{"formula": "AgMg2InS4", "sg": "I-42m", "case": "(110) face, AgInS2-terminated, with Mg2S2 beneath, from the bulk band edges", "xc": "DFT-r2SCAN", "electron affinity [eV]": 4.2}